DFT results

formula & symmetry & case & method & remark & result \\
\hline
GaInCdO$_{4}$ & No. 74 & -2.25% biaxial strain parallel to (100) & DFT-LDA & - & hole mass (harmonic mean over directions) 1.233 m_e \\
Ti$_{3}$Sr$_{2}$BaO$_{9}$ & No. 164 & - & mBJ & - & hole mass (harmonic mean over directions) 1.361 m_e \\
Ga$_{2}$SeS & No. 156 & - & r2SCAN+D3(BJ) & - & hole mass (harmonic mean over directions) 0.412 m_e \\
Al$_{2}$Ga$_{3}$N$_{5}$ & No. 160 & - & DFT-LDA & - & hole mass (harmonic mean over directions) 0.560 m_e \\
AlInN$_{2}$ & No. 156 & - & r2SCAN+D3(BJ) & - & hole mass (harmonic mean over directions) 0.495 m_e \\
MnZn4S5 & P63mc & - & PBE+U & - & hole mass (harmonic mean over directions) 0.687 m_e; largest spin moment on one atom 4.544 μB \\
GeSiO$_{4}$ & No. 31 & - & GGA-PBEsol & - & hole mass (harmonic mean over directions) 1.264 m_e \\
SiO2 & P1 & +1% biaxial strain in the (001) plane & DFT-LDA & doubtful & hole mass (harmonic mean over directions) 4.693 m_e \\